[GGA-PBEsol] TiNi5Cu2 (space group I4/mmm), +0.8% biaxial strain in the (001) plane: strain energy = 0.593 meV atom⁻¹, average in-plane normal stress (+ tensile, − compressive) = 1.293 GPa
[r²SCAN] chalcopyrite ZnSnAs2 (space group I-42d), +2.4% uniaxial strain along [110]: strain energy = 4.032 meV atom⁻¹, uniaxial normal stress (compression negative) = 2.130 GPa
[MACE-MPA-0 (machine-learned potential)] hafnium cobalt germanide HfCoGe (space group Pnma), -2.4% (001) biaxial strain: strain energy = 12.85 meV atom⁻¹, average in-plane normal stress (+ tensile, − compressive) = -5.336 GPa
[rev-vdW-DF2] molybdenum oxide MoO₃ (space group Cmcm), +0.8% (100) biaxial strain: strain energy = 0.621 meV atom⁻¹, average in-plane normal stress (+ tensile, − compressive) = 1.407 GPa
[GFN1-xTB (tight binding)] SnGe₄Si₇ (space group Cm), -3% (010) biaxial strain: strain energy = 19.16 meV atom⁻¹, average in-plane normal stress (+ tensile, − compressive) = -4.142 GPa
[PET-OMAD-S (machine-learned potential)] tantalum arsenide TaAs₂ (space group C2/m), under uniaxial strain of +3% in the [010] direction, other dimensions fixed: strain energy = 9.080 meV atom⁻¹, uniaxial normal stress (compression negative) = 5.520 GPa
[PET-MAD-S 1.6 (machine-learned potential)] Ta-Pd compound Ta₅Pd₂ (space group I4/mmm), under uniaxial strain of +3.6% in the [100] direction, other dimensions fixed: strain energy = 12.02 meV atom⁻¹, uniaxial normal stress (compression negative) = 6.075 GPa
[PBEsol+D3] CO₂-III (space group Cmce), under biaxial strain of +2.25% in the (010) plane, other dimensions fixed: strain energy = 1.215 meV atom⁻¹, average in-plane normal stress (+ tensile, − compressive) = 0.624 GPa